Computed values

| Crystal | Space group | Method | V/N [Å^3/atom] |
|---|---|---|---|
| CMo₃N₃Zr | P3m1 | r²SCAN+SOC | 10.6 |
| GaSrY | I4/mmm | DFT (PBEsol) | 30.7 |
| LiAg4Cl5 | I4/m | r2SCAN meta-GGA | 20.6 |
| Bi₂ClISe₂ | Cm | r²SCAN+D3(BJ)-ATM | 33.3 |